Calculated properties

HSE06 ΔSCF on r2SCAN geometries run on cubic yttrium oxide in Ia-3, No. 206, F_O–V_O pair, charge +1, atom: Y with 4 O at 2.22 to 2.30 Å and 1 F at 2.35 Å, 2.3 Å from the defect (remark: such values missed their lab check, which had only other elements) finished: Y 3d binding energy shift with respect to the corresponding site in the pristine bulk = 0.06 eV, Y 3d core-level binding energy shift relative to the average over Y sites in the perfect crystal = 0.03 eV